First-principles data

Q: What does r2SCAN with the gap of HSE06, with independent particles give for Sc2GeO5 (space group C2/c, monoclinic)?
A: The film's extinction coefficient k at 365 nm is 0.00 and the film's refractive index n at 365 nm is 1.93.

Q: What does r2SCAN+rVV10, with independent particles give for CaRu2P2 (space group I4/mmm, tetragonal)?
A: The film's extinction coefficient k at 365 nm is 1.95 and the film's refractive index n at 365 nm is 2.39.

Q: What does r2SCAN+rVV10, with independent particles give for Sc5SnTe5 (space group C2/m, monoclinic)?
A: The film's extinction coefficient k at 365 nm is 1.86 and the film's refractive index n at 365 nm is 2.55.

Q: What does r2SCAN, with independent particles give for Gd3Ni6Si2 (space group Im-3m)?
A: The film's extinction coefficient k at 365 nm is 2.50 and the film's refractive index n at 365 nm is 2.32.

Task: estimate the r2SCAN, with independent particles result for Fe5Ir3 (space group Cmmm).
Answer: film's extinction coefficient k at 365 nm 3.31 and film's refractive index n at 365 nm 3.13

Q: What does r2SCAN+rVV10, with independent particles give for HfPd15Sn4 (space group P4/mmm)?
A: The film's extinction coefficient k at 365 nm is 2.83 and the film's refractive index n at 365 nm is 1.89.

Q: What does r2SCAN, with independent particles give for Er2FeGe4 (space group Amm2, orthorhombic)?
A: The film's extinction coefficient k at 365 nm is 2.73 and the film's refractive index n at 365 nm is 2.82.

Q: What does r2SCAN+U with the gap of HSE06, with independent particles give for Co3O2(BO3) (space group Pbam)?
A: The film's extinction coefficient k at 365 nm is 0.25 and the film's refractive index n at 365 nm is 2.75.

Task: estimate the r2SCAN+rVV10, with independent particles result for HfTaFe4 (space group P-3m1, trigonal).
Answer: film's extinction coefficient k at 365 nm 2.90 and film's refractive index n at 365 nm 2.52

Q: What does r2SCAN+rVV10 with the gap of HSE06, with independent particles give for BeCdSn2As4 (space group I-42m, tetragonal)?
A: The film's extinction coefficient k at 365 nm is 1.26 and the film's refractive index n at 365 nm is 3.77.

Task: estimate the r2SCAN, with independent particles result for Y3AlO (space group Pm-3m, cubic).
Answer: film's extinction coefficient k at 365 nm 2.19 and film's refractive index n at 365 nm 1.69

Q: What does r2SCAN, with independent particles give for Y4Ni2InSi4 (space group C2/m)?
A: The film's extinction coefficient k at 365 nm is 2.52 and the film's refractive index n at 365 nm is 2.68.